Calculated properties

bixbyite indium oxide (Ia-3), Ga–O complex (Ga_In–O_i), charge +1, C1 symmetry, local vibrational mode: the only one, mainly a stretch of O-O
functional: PBEsol at r2SCAN's lattice
remark: its lab check passed, but had no case like this
harmonic wavenumber: 1010 cm-1

low-cristobalite SiO2(101) (single-silanol coverage: 4.9 nm⁻²), band of the Si-O stretch of OH bonded to Hf and Si (one mode per cell) at the reacting site after the step Hf-O-H* + AlMe3 → Hf-O-AlMe2* + CH4 (earlier: HfCl4 binds at O-H and loses Cl as HCl, then H2O replaces the grafted group's Cl with OH, releasing HCl (three times)), A_cell = 1.6 nm²
functional: rev-vdW-DF2
remark: such values missed their lab check in r2SCAN+rVV10; the product may have lower forms
harmonic wavenumber: 782 cm-1

a-HfO2 with 6.7 surface OH sites per nm², band of the O-H stretch of hydrogen-bonded OH bonded to two Hf (the higher in wavenumber of 2 such; one mode per cell) at the reacting site after the step O-H* + MoO2Cl2 → O-MoO2Cl* + HCl, A_cell = 1.2 nm²
functional: GGA-PBEsol
remark: such values missed their lab check in r2SCAN+rVV10; one small patch, and a learned potential made the glass; the product may have lower forms
harmonic wavenumber: 3380 cm-1

β-Si3N4(0001) covered with NH2 (6.0 nm⁻²) and NH (6.0 nm⁻²), band of the free N-H stretch of hydrogen-bonded NH2 bonded to Hf and Si (the lower in wavenumber of 2 such; one mode per cell) at the reacting site before the step N-H* + N-Hf(NH2)3* → (N)2Hf(NH2)2* + NH3 (earlier: HfCl4 binds at N-H and loses Cl as HCl, then NH3 replaces the grafted group's Cl with NH2, releasing HCl (three times)), A_cell = 1.5 nm²
functional: GGA-PBEsol
remark: such values missed their lab check in r2SCAN+rVV10
harmonic wavenumber: 3397 cm-1

AlN(10-10), with one NH2 on each top Al and one H on each top N, band of the bend of NH bonded to Al and Hf (mixed with the antisymmetric Al-N stretch of NH bonded to three Al; the lower in wavenumber of 2 such; one mode per cell) at the reacting site after the step N-H* + Hf(NEtMe)4 → N-Hf(NEtMe)3* + HNEtMe, 0.9 nm² cell
functional: rev-vdW-DF2
remark: the product may have lower forms
harmonic wavenumber: 676 cm-1

HfSiO4 (I41/amd), B on Si's site next to a vacancy of O, charge +1, Cs symmetry, local vibrational mode: the 3rd highest of 3, in a phonon gap
functional: RPBE at r2SCAN's lattice
remark: its lab check passed, but had no case like this
harmonic wavenumber: 702 cm-1

bare Ru(0001), band of the in-plane vibration of H bonded to three Ru (mixed with the up-and-down vibration of H bonded to three Ru; the higher in wavenumber of 2 such; 3 modes per cell) at the reacting site after the step SiH3* → SiH2* + H* (earlier: SiH4 dissociates at its bond to H), 1.0 nm² cell
functional: r2SCAN+rVV10
remark: such values missed their lab check in r2SCAN+rVV10; other bonds also changed, which the equation doesn't show; the product may have lower forms
harmonic wavenumber (intensity-weighted mean): 759 cm-1
harmonic wavenumber with D in place of H: 537 cm-1

amorphous InGaZnO4 with 6.9 OH per nm², band of the symmetric Mo-O stretch of O bonded to Mo (one mode per cell) at the reacting site before the step O-H* + O-MoO2Cl* → (O)2MoO2* + HCl (earlier: MoO2Cl2 binds at O-H and loses Cl as HCl), 1.2 nm² cell
functional: GGA-PBEsol
remark: such values missed their lab check in r2SCAN+rVV10; one small patch, and a learned potential made the glass
harmonic wavenumber: 968 cm-1

bare GaN(10-10) surface, band of the rock of CH3 bonded to N (the highest in wavenumber of 3 such; one mode per cell) at the reacting site after the step SiMe3(NMe2) → SiMe3* + NMe2*, A_cell = 1.0 nm²
functional: r2SCAN+rVV10
remark: the product may have lower forms
harmonic wavenumber: 1260 cm-1

InP (indium phosphide), P–P complex (P_In–P_In), charge -2, C1 symmetry, local vibrational mode: the 4th highest of 10 found about its light atoms
functional: r²SCAN
remark: further local modes may be missing
harmonic wavenumber: 394 cm-1

Ir(111) with 0.25 ML of O in fcc hollows, (2×2), band of the C-H stretch of CH bonded to two C and Ru (the lower in wavenumber of 2 such; one mode per cell) at the reacting site after the step RuCp2 → C10H9Ru* + H* (RuCp2 dissociates at a C-H bond of a ring), A_cell = 1.0 nm²
functional: rev-vdW-DF2
remark: such values missed their lab check in r2SCAN+rVV10; the product may have lower forms
harmonic wavenumber: 3037 cm-1

GaP (gallium phosphide), N–O complex (N_P–O_P), charge +1, Cs symmetry, local vibrational mode: the 5th highest of 6
functional: r²SCAN
remark: may lie within the host's longitudinal optical band
harmonic wavenumber: 421 cm-1
harmonic wavenumber (¹⁸O in place of ¹⁶O at the defect's O): 404 cm-1

H-terminated diamond(111) (one H per surface C atom), band of the antisymmetric C-H stretch of CH3 bonded to N (the higher in wavenumber of 2 such; 3 modes per cell) at the reacting site after the step C-H* + Hf(NMe2)4 → C-Hf(NMe2)3* + HNMe2, A_cell = 0.9 nm²
functional: rev-vdW-DF2
remark: the product may have lower forms
harmonic wavenumber (intensity-weighted mean): 2978 cm-1

H-terminated Si(100)-(2×1) (one H per dimer atom), band of the rock of CH2 bonded to two C (mixed with the rock of CH3 bonded to C; one mode per cell) at the reacting site after the step Si-H* + Ru(EtCp)(dmpd) → Si-Ru(EtCp)* + Hdmpd (dmpd = 2,4-dimethylpentadienyl), A_cell = 1.2 nm²
functional: r2SCAN+rVV10
remark: the product may have lower forms
harmonic wavenumber: 784 cm-1
harmonic wavenumber with D in place of H: 595 cm-1